W5B4C (P-4m2) was studied in r2SCAN meta-GGA, where its V/N equals 10.4 Å³/atom.
rhombohedral H1 Mo1 S1 (R3m) was studied in r2SCAN, from the Fermi surface, where its ⟨ωp⟩ equals 3.84 eV.
tetragonal intermetallic Li2CaAg4 (I4/mmm) was studied in r2SCAN meta-GGA, where its V/N equals 19.2 Å³/atom.
Within PBE0, hexagonal cesium tantalum oxide (Cs3TaO4) (P6_3mc) is found to have a formation energy from the elements of -2.27 eV atom⁻¹.
Within r2SCAN meta-GGA, BaY2S4 (Pnma) is found to have a bulk modulus B0 of 64 GPa.
Within r2SCAN+rVV10, tetragonal neodymium bismuth bromide (NdBiBr) (P4/nmm) is found to have a shear modulus of elasticity of 10 GPa and a tensile modulus of 28 GPa.
hexagonal ordered Mn5Ge1.5Si1.5 (P-62m) was studied in r2SCAN meta-GGA, where its total magnetic moment per atom equals 1.82 Bohr magnetons per atom.
Within r2SCAN meta-GGA, tetragonal scandium zirconium nitride (Sc6ZrN7) (I4/mmm) is found to have a bulk modulus B0 of 221 GPa.